First-principles data

rhombohedral ordered Cd0.2Hg0.4Zn0.4Te (R3m) was studied in hybrid DFT (HSE06), where its computed smallest direct gap equals 0.870 eV. monoclinic HgNO2 (P21/c) (at 1.5 GPa) was studied in PET-MAD-S 1.6+D3(BJ) (machine-learned potential), where its volume equals 15.7 Å³/atom. Within r2SCAN+D3(BJ), trigonal Pt3Se4Te2 (P3m1) (-0.8% uniaxial strain along [11-20]) is found to have a lattice constant a of 3.849 Å, a lattice constant c of 15.44 Å, a density of 9.743 g/cm³, a mean distance to the nearest neighbour of 2.569 Å, a shortest distance from Se to its first shell of neighbours of 2.536 Å and a longest distance from Se to its first shell of neighbours of 2.569 Å. CrCu4In (F-43m) was studied in DFT (r2SCAN), where its lowest optical phonon at the zone centre (negative if imaginary) equals 91.43 cm⁻¹. tetragonal cesium lithium osmium oxide CsLiOsO4 (I-4) was studied in DFT (PBEsol), where its formation energy equals -1.40 eV/atom. Within hybrid DFT (HSE06), triclinic AgCuZnSiTe2Se2 (P1) is found to have a density of 5.484 g/cm³, a mean distance to the nearest neighbour of 2.450 Å, a lattice constant a of 5.916 Å, a lattice constant b of 5.931 Å, a lattice constant c of 7.121 Å and a mean distance from Se to its 4 nearest neighbours of 2.484 Å. Within PET-MAD-S 1.6 (machine-learned potential), trigonal RaPbSeO6 (P312) (remark: without LO-TO splitting) is found to have a highest zone-center phonon frequency of 639 cm-1. Within AM05, YZr3 (P4/mmm) is found to have a formation energy of 0.09 eV/atom. InGa2AlP4 (P-42m) (on the lattice of InGa2AlAs4) was studied in DD-RSH-CAM, where its computed band gap equals 1.65 eV. Within DFT-LDA, tetragonal Tl2HSI (P4mm) is found to have a formation energy of -0.47 eV/atom. triclinic titanium gold chloride TiAuCl6 (P-1) (on the lattice of ZrAuCl6) was studied in rVV10, where its lowest optical phonon at the zone centre (negative if imaginary) equals 54.77 cm⁻¹. ZrRuGa (P-62m) was studied in r2SCAN+SOC, where its formation energy equals -0.72 eV/atom.